PBEsol run on L21 MnCo₂Sn, nickel dopant on a cobalt site, 1 in 16 finished: a-axis length = 5.909 angstrom, doped-site bond distance d_avg, averaged over the 8 nearest neighbours = 2.576 angstrom, volume change per atom = 0.462 %
HSE06 run on Cs₃PtH₅ [P4/mbm, #127], potassium dopant on a cesium site (14-fold site), 1 in 12 finished: a-axis length = 8.228 angstrom, unit-cell edge length c = 6.198 angstrom, doped-site bond distance d_avg, averaged over the 2 nearest neighbours = 2.784 angstrom, volume change per atom = -1.080 %
r2SCAN run on La2Pd3AgGe4 [C222] finished: a-axis length = 6.206 angstrom, b = 6.231 angstrom, unit-cell edge length c = 10.26 angstrom
r2SCAN run on Sr2Cu4ZnSi3 [C222], Ga substituting for Si (4-fold site), 1 in 9 finished: a-axis length = 5.964 angstrom, b = 5.966 angstrom, unit-cell edge length c = 9.887 angstrom, doped-site bond distance d_avg, averaged over the 4 nearest neighbours = 2.536 angstrom, volume change per atom = 0.730 %
PBEsol run on CoPt₂ [Cmcm, #63] finished: a-axis length = 3.759 angstrom, b = 11.43 angstrom, unit-cell edge length c = 3.820 angstrom, mass per unit volume = 18.18 g cm⁻³, average nearest-neighbor distance ⟨dNN⟩ = 2.627 angstrom, shortest interatomic distance = 2.603 angstrom
PBEsol run on LaCoSnN [P4/nmm, #129] finished: a-axis length = 3.856 angstrom, unit-cell edge length c = 9.485 angstrom, mass per unit volume = 7.782 g cm⁻³, average nearest-neighbor distance ⟨dNN⟩ = 2.284 angstrom, Co–neighbour distance averaged over the 8 closest atoms = 2.589 angstrom
r2SCAN run on Sc₃Hf₄Zr₄ [P-1, #2] finished: a-axis length = 3.202 angstrom, b = 4.505 angstrom, unit-cell edge length c = 17.92 angstrom
r2SCAN run on wurtzite-stannite Cu₂HgGeS₄ [Pmn2₁, #31], cadmium dopant on a mercury site, 1 in 4 finished: a-axis length = 7.703 angstrom, b = 6.542 angstrom, unit-cell edge length c = 6.310 angstrom, doped-site bond distance d_avg, averaged over the 4 nearest neighbours = 2.552 angstrom, volume change per atom = -0.137 %
r2SCAN run on TaPd₅Al [P4/mmm, #123] finished: a-axis length = 3.985 angstrom, unit-cell edge length c = 6.866 angstrom
r2SCAN run on spinel CdIn₂O₄ [Fd-3m, #227], bismuth dopant on an indium site, 1 in 8 finished: a-axis length = 9.279 angstrom, doped-site bond distance d_avg, averaged over the 6 nearest neighbours = 2.336 angstrom, volume change per atom = 2.549 %
HSE06 run on pyrochlore La₂Sn₂O₇, chromium dopant on a tin site, 1 in 8 finished: a-axis length = 10.64 angstrom, doped-site bond distance d_avg, averaged over the 6 nearest neighbours = 1.958 angstrom, volume change per atom = -1.529 %
r2SCAN run on TaW3N4 [P-6m2], S substituting for N (next to 3 Ta and 3 W), 1 in 16 finished: a-axis length = 2.905 angstrom, unit-cell edge length c = 11.65 angstrom, doped-site bond distance d_avg, averaged over the 6 nearest neighbours = 2.357 angstrom, volume change per atom = 3.063 %
HSE06 run on CsMgTlCl6 [P312], Se substituting for Cl, 1 in 18 finished: a-axis length = 6.676 angstrom, unit-cell edge length c = 7.900 angstrom, doped-site bond distance d_avg, averaged over the 2 nearest neighbours = 2.713 angstrom, volume change per atom = 1.460 %
r2SCAN run on tetragonal SrWO₄, iridium dopant on a tungsten site, 1 in 4 finished: a-axis length = 5.447 angstrom, unit-cell edge length c = 11.97 angstrom, doped-site bond distance d_avg, averaged over the 4 nearest neighbours = 1.820 angstrom, volume change per atom = 0.350 %
r2SCAN run on Co₄AsSb₃ [Pmm2, #25], bismuth dopant on an arsenic site, 1 in 4 finished: a-axis length = 3.795 angstrom, b = 5.149 angstrom, unit-cell edge length c = 6.583 angstrom, doped-site bond distance d_avg, averaged over the 6 nearest neighbours = 2.632 angstrom, volume change per atom = 1.887 %
r2SCAN run on Y₆RhZn [C2/m, #12], gallium dopant on a zinc site, 1 in 4 finished: a-axis length = 6.967 angstrom, b = 6.965 angstrom, unit-cell edge length c = 9.758 angstrom, doped-site bond distance d_avg, averaged over the 8 nearest neighbours = 3.011 angstrom, volume change per atom = 0.225 %
r2SCAN run on Mg₂SiO₄ [P-3m1, #164], boron dopant on a silicon site, 1 in 6 finished: a-axis length = 5.917 angstrom, unit-cell edge length c = 4.745 angstrom, doped-site bond distance d_avg, averaged over the 4 nearest neighbours = 1.495 angstrom, volume change per atom = -1.426 %
r2SCAN run on Ti2PdIn [P4/mmm], Ni substituting for Pd, 1 in 8 finished: a-axis length = 3.975 angstrom, unit-cell edge length c = 4.264 angstrom, doped-site bond distance d_avg, averaged over the 12 nearest neighbours = 2.844 angstrom, volume change per atom = -0.816 %
r2SCAN run on stannite Cu2CdSiTe4 [I-42m], Bi substituting for Te, 1 in 16 finished: a-axis length = 6.139 angstrom, unit-cell edge length c = 11.94 angstrom, doped-site bond distance d_avg, averaged over the 4 nearest neighbours = 2.695 angstrom, volume change per atom = 0.453 %
r2SCAN run on CoPdZn₆ [P4/mmm, #123], platinum dopant on a palladium site, 1 in 4 finished: a-axis length = 3.867 angstrom, unit-cell edge length c = 7.159 angstrom, doped-site bond distance d_avg, averaged over the 12 nearest neighbours = 2.706 angstrom, volume change per atom = 1.779 %
r2SCAN run on TaWMoP3 [P-6m2] finished: a-axis length = 3.256 angstrom, unit-cell edge length c = 19.42 angstrom
r2SCAN run on RuNi₄Al₅ [P4/mmm, #123], gallium dopant on an aluminum site (site 3 of 3), 1 in 20 finished: a-axis length = 2.920 angstrom, unit-cell edge length c = 14.20 angstrom, doped-site bond distance d_avg, averaged over the 14 nearest neighbours = 2.662 angstrom, volume change per atom = 0.060 %
r2SCAN run on Ti₃Ir₄In [P4/mmm, #123] finished: a-axis length = 4.149 angstrom, unit-cell edge length c = 7.116 angstrom
PBEsol run on GaAl₂N₃, (010) slab, about 14 Å thick ({110} on the underlying cubic axes) finished: a-axis length = 5.410 angstrom, b = 6.245 angstrom, average nearest-neighbor distance ⟨dNN⟩ = 1.873 angstrom, geometric thickness (center to center of the outermost atoms) = 12.47 angstrom